DFT results

r²SCAN+U gives triclinic Ba₂Cu₂F₁₂V (P-1) a band gap pressure coefficient of -53.0 meV/GPa, a calculated dE_g/d ln V of 2.85 eV, a calculated direct band gap deformation potential ∂Eg,dir/∂ln V of 2.86 eV, a relative change in magnetic moment per unit volumetric strain, (dM/M)/(dV/V) of -0.16 and a K of 53.8 GPa.